DFT results

| Compound | System | Theory | Remark | Result |
|---|---|---|---|---|
| a free-standing (010) film of 6 cation layers cut from monoclinic (P21/c) ZrO2 | with 2 NH3 taken up on each face per 27 Å² cell | HSE06 on r2SCAN+rVV10 geometries | not checked against measurements; sensitive to the arrangement of H; the k-mesh can miss a band edge | electron affinity (from the bulk band edge, mean of both faces) 0.27 eV |
| Pca2_1 HfO2 (001) slab in vacuum (8 cation layers) | polar axis c, with 1 × (F⁻ added on the positive face and O replaced by F on the negative face) per 26 Å² cell | HSE06 on r2SCAN+rVV10 geometries | not checked against measurements; the k-mesh can miss a band edge | electron affinity (from the bulk band edge, polarization's positive face) 1.45 eV; electron affinity (from the bulk band edge, polarization's negative face) 2.13 eV |
| a free-standing (001) film of 6 cation layers cut from monoclinic (P21/c) Hf0.5Zr0.5O2 | Hf and Zr in alternate planes, with 1 HF taken up on each face per 27 Å² cell | HSE06 on r2SCAN+rVV10 geometries | not checked against measurements; sensitive to the arrangement of H; the k-mesh can miss a band edge | electron affinity (from the bulk band edge, face with the higher vacuum level) 3.21 eV; electron affinity (from the bulk band edge, face with the lower vacuum level) 3.11 eV |
| unsupported (101) slab of rutile TiO2 (space group P42/mnm) containing 6 cation layers | 2×1 cell, with 7 H2O taken up on each face per 50 Å² cell | one-shot HSE06 on r2SCAN+rVV10 orbitals and geometries | not checked against measurements; some molecules are loosely bound and turn easily; sensitive to the arrangement of H; one-shot gaps come out too wide in this compound; the k-mesh can miss a band edge | electron affinity (from the bulk band edge, face with the higher vacuum level) 3.74 eV; electron affinity (from the bulk band edge, face with the lower vacuum level) 3.62 eV |
| free-standing (110) film of 5 cation layers cut from zinc blende (F-43m) GaN | indexed on a 4.5 × 4.5 × 4.5 Å cell, bare | HSE06 on r2SCAN+rVV10 geometries | not checked against measurements; the k-mesh can miss a band edge | electron affinity (from the bulk band edge, mean of both faces) 3.66 eV |